{"compound": "CH3N(CH3)CHC(CH2)O adsorbate on Cu(111)", "method": "rev-vdW-DF2", "minimum adsorbate–surface C–Cu distance [Å]": 2.08, "minimum adsorbate–surface O–Cu distance [Å]": 2.03, "length of the longest C-C bond within the adsorbed species [Å]": 1.47, "C–O bond distance in the adsorbate [Å]": 1.29, "longest C-N bond length in the adsorbate [Å]": 1.45}
{"compound": "(100)-oriented LiF surface", "system": "ligand transfer F* + HCl → Cl* + HF, which hands Cl to a top Li atom (originally bonded to 5 F), 1.18 nm² slab cell", "method": "r2SCAN+rVV10", "Cl-Li separation at the saddle point (bond formed in the reaction) [Å]": 2.50, "H-F separation at the saddle point (bond formed in the reaction) [Å]": 1.01, "hydrogen-chlorine distance in the transition-state geometry, for the bond that breaks [Å]": 1.71, "length of the shortest of 5 scissile F-Li bonds in the transition-state geometry [Å]": 1.90, "F–Li separation at the saddle point (longest of 5 bonds broken in the reaction) [Å]": 4.11, "ν_imag of the transition state (lower bound) [cm^-1]": 87}